Calculations on LaNi3B2 (space group P6/mmm) with MACE-MPA-0 (machine-learned potential) yield an E_form of -0.37 eV/atom.
With GGA-PBEsol, we obtain for CaCoOSe (space group Cmcm, #63) an E_form of -1.35 eV/atom.
Calculations on copper peroxide (CuO2) (space group P4_2/mnm, #136) with MACE-MPA-0 (machine-learned potential) yield an E_form of -0.27 eV/atom.
With rVV10, we obtain for SnSi2C3 (space group P3m1, #156) an E_form of 0.56 eV/atom.